Within CCSD(T)//ωB97X-D3(BJ), the dissociation of gaseous BH(OH) into BH and OH (remark: not checked against measurements) is found to have a ΔE_diss(0 K) of 5.44 eV.
Within B2GP-PLYP-D3(BJ)//ωB97X-D3(BJ), the gas-phase dissociation NiH(acac) → NiH + acac (acac: acetylacetonato) (remark: not checked against measurements; spin-contaminated) is found to have a ΔE_diss(0 K) of 4.03 eV.
the dissociation of gaseous GeCl(OH) into GeCl and OH was studied in PBE0-D3(BJ)//ωB97X-D3(BJ) (remark: not checked against measurements), where its ΔE_diss(0 K) equals 4.33 eV.
Within B2GP-PLYP-D3(BJ)//ωB97X-D3(BJ), the gas-phase dissociation TaCl(OEt) → TaCl + OEt (remark: not checked against measurements; a ground state's spin is unsure; spin-contaminated; a structure keeps a stray imaginary mode) is found to have a ΔE_diss(0 K) of 5.60 eV.